Ba$_{2}$PtGa (R3m), neutral Pt vacancy defect, 28-atom cell / r2SCAN / mean outward NN displacement Δr around the defect 0.178 Å / maximum host-atom displacement 0.180 Å
Pt$_{5}$S$_{4}$Se$_{5}$Te (P3m1), neutral S antisite on the Se site (site 4 of 5), 45-atom cell / r²SCAN+D3(BJ) / mean outward NN displacement Δr around the defect -0.048 Å / maximum host-atom displacement 0.059 Å
Pt$_{5}$TlAs (P4/mmm), neutral As vacancy defect, 28-atom cell / r2SCAN / mean outward NN displacement Δr around the defect -0.105 Å / maximum host-atom displacement 0.109 Å
MnCr2Se4 (P-1), neutral Cr-on-Mn antisite, 28-atom cell / PBEsol / mean outward NN displacement Δr around the defect -0.027 Å / maximum host-atom displacement 0.041 Å
NaRhS$_{2}$ (R$\bar{3}$m), neutral S vacancy defect, 28-atom cell / r2SCAN / mean outward NN displacement Δr around the defect -0.036 Å / maximum host-atom displacement 0.060 Å
W2Al5 (P4/mbm), neutral Al-on-W antisite, 42-atom cell / r2SCAN / mean outward NN displacement Δr around the defect 0.033 Å / maximum host-atom displacement 0.104 Å
Zr$_{2}$Sn$_{2}$S$_{3}$Se$_{5}$ (P3m1), neutral Sn antisite on the S site (site 3 of 3), 36-atom cell / r²SCAN+rVV10 / mean outward NN displacement Δr around the defect 0.123 Å / maximum host-atom displacement 0.123 Å
FePdNi (I4mm), neutral Ni antisite on the Fe site, 27-atom cell / r2SCAN / mean outward NN displacement Δr around the defect -0.017 Å / maximum host-atom displacement 0.070 Å
Au$_{12}$CuIn$_{3}$ (P4/mmm), neutral Cu antisite on the In site (site 1 of 2), 32-atom cell / r2SCAN / mean outward NN displacement Δr around the defect -0.058 Å / maximum host-atom displacement 0.091 Å
AlGaN$_{2}$ (P3m1), neutral N vacancy defect (next to 1 Al and 3 Ga), 32-atom cell / r2SCAN / mean outward NN displacement Δr around the defect -0.062 Å / maximum host-atom displacement 0.087 Å
Ca3CoMnO6 (R-3c), neutral Co vacancy, 44-atom cell / r2SCAN / mean outward NN displacement Δr around the defect 0.128 Å / maximum host-atom displacement 0.141 Å
Y$_{2}$PdGa$_{7}$ (P4mm), neutral Y vacancy defect (next to 16 Ga), 30-atom cell / r2SCAN / mean outward NN displacement Δr around the defect -0.025 Å / maximum host-atom displacement 0.076 Å